First-principles data

formula & case & theory & remark & ¹⁷O C_Q [MHz] & ηQ \\
\hline
In-Ga-Zn oxide (amorphous, 2:1:2 metal atomic ratio) & O atom (neighbours In at 2.13 Å (which has 5 O), In at 2.20 Å (6 O), In at 2.22 Å (5 O), In at 2.52 Å (6 O); 2.34 Å from the defect) at an O vacancy (charge +2; the missing O was bonded to 3 In and 1 Zn; nearest metals In at 2.1 Å, Zn at 2.1 Å, In at 2.3 Å, In at 2.7 Å and In at 3.3 Å) & HSE06 on r2SCAN geometries & such values missed their lab check; a learned potential made the glass & 4.29 & 0.37 \\